We ran PBEsol on LiFeHf$_{2}$O$_{6}$ (R3, #146) (using the LiFeTi$_{2}$O$_{6}$ cell parameters) and found that its lowest q = 0 optical phonon frequency ν$_{opt}$ (minus sign if imaginary) is 131.0 cm⁻¹.

We ran PBEsol on W$_{2}$RuCuAl$_{8}$ (P312, #149) and found that its lowest q = 0 optical phonon frequency ν$_{opt}$ (minus sign if imaginary) is 75.20 cm⁻¹.